Computed values

interstitial C at the Σ7 (321)[-111] symmetric tilt grain boundary in CsCl-type NiAl, one solute atom per 0.92 nm² by GGA-PBEsol (remark: not checked against measurements) → Rice-Wang change in work of separation per solute atom, solute at its most stable site on either fracture surface (negative if embrittling) 0.28 eV
Zr at the Σ9 symmetric tilt grain boundary with [1-10] tilt axis and (221) habit plane in fcc Cu, Γ = 1/0.77 atoms/nm² by GGA-PBEsol (remark: only its sign in r2SCAN was checked against measurements) → free-surface minus interface segregation energy per solute atom (Rice-Wang, negative = embrittling), with the solute at its as-cleaved surface site 0.53 eV